compound	system	functional	remark	hole capture cross section by direct multiphonon emission at 150 K for the defect in charge state -1 [cm²]	hole capture cross section by direct multiphonon emission at 450 K for the defect in charge state -1 [cm²]	direct multiphonon hole capture coefficient at 300 K for the defect in charge state -1 [cm³/s]	activation energy of the hole capture cross section near 300 K for charge state -1 [eV]
4H-SiC	defect pair of a substitutional Al impurity at the Si site and a Si antisite on the C site (Al_{Si}–Si_{C}), on the quasi-cubic site of C and the quasi-cubic site of Si, net spin 1 μB at charge 0 and 0 μB at charge -1	HSE06 + one-dimensional multiphonon theory	the pair isn't bound at some charges; other routes probably dominate; such values missed their lab check badly, and real capture can be far faster	1.9e-20	2.6e-20	1.5e-13	0.01